At the DFT (r2SCAN) level, BaCa2CdInZn2 (R-3m) (2 + 2 superlattice) shows a D_calc of 4.556 g/cm3, an average nearest-neighbour interatomic distance of 3.019 Å, a cell length a of 4.791 Å, a unit-cell edge length c of 63.30 Å, an average bond length from In to its 3 closest atoms of 2.766 Å and an average bond length from Cd to its 3 closest atoms of 2.766 Å.
At the HISS level, Hf2InSc4Tl (P4/mmm) (1 + 1 superlattice) shows a theoretical bandgap of 0.00 eV.
At the MACE-MPA-0 (machine-learned potential) level, AgInSeS (Pm) (1 + 1 superlattice) shows a G_H of 9.09 GPa, an E_VRH of 25.38 GPa, a Poisson's ratio (Hill) of 0.395, a longitudinal sound velocity v_l (polycrystalline) of 3.226 km s⁻¹, a transverse sound velocity v_t of the polycrystalline aggregate of 1.342 km s⁻¹ and a Debye temperature from elastic constants of 149.9 K.
At the vdW-DF2 level, AsS2SbSc4 (R-3m) (2 + 2 superlattice) shows a density of states within about 0.4 eV of the Fermi energy of 0.463 states/eV per atom.
At the hybrid DFT (HSE06) level, KO (Cmce) shows an optical transition energy (median) of 11.66 eV.
According to TM, HfIn6Zr (I4mm) (1 + 1 superlattice) has a density of states within about 0.4 eV of the Fermi energy of 0.315 states/eV per atom.
At the TASK level, B1 HfN shows a density of states within about 0.4 eV of the Fermi energy of 0.279 states/eV per atom.
According to PET-OMAD-S (machine-learned potential), Ta3W3Au2 (R32) (1 + 1 superlattice) has a G_H of 62.14 GPa, an E_VRH of 171.1 GPa, a highest Γ-point phonon frequency of the simulation cell of 217.9 cm⁻¹, a Poisson's ratio (Hill) of 0.376, a longitudinal sound velocity v_l (polycrystalline) of 4.100 km s⁻¹ and a transverse sound velocity v_t of the polycrystalline aggregate of 1.825 km s⁻¹.
According to rMS-RPBEl, CrB-type YGe (Cmcm) has a density of states within about 0.4 eV of the Fermi energy of 0.502 states/eV per atom.
At the GAM level, FeNi2W (P4/mmm) shows a mean atomic volume of 11.7 Å3/atom.
According to hybrid DFT (HSE06), AlAs4Ga2In (Pc) (2 + 2 superlattice) has an average bond length from In to its 4 closest atoms of 2.606 Å and an average bond length from Al to its 4 closest atoms of 2.450 Å.
According to rev-vdW-DF2, Br2Cl2LiTl (Cm) (1 + 1 superlattice) has a formation energy from the elements of -1.14 eV per atom.
According to hybrid DFT (HSE06), Mo3Ta2W3 (Pmmm) (1 + 1 superlattice) has a formation energy from the elements of -0.11 eV per atom.
At the WC level, BCCoSc (Pmm2) (3 + 3 superlattice) shows a density of states within about 0.4 eV of the Fermi energy of 0.582 states/eV per atom.
At the DFT (r2SCAN) level, Ti4Fe2IrRh (P4/nmm) (2 + 2 superlattice) (remark: doubtful: it includes the strain energy of another functional's geometry) shows a formation energy from the elements of -0.58 eV per atom.
According to rev-vdW-DF2, CaGa3Li (I-4m2) has a density of states within about 0.4 eV of the Fermi energy of 0.356 states/eV per atom.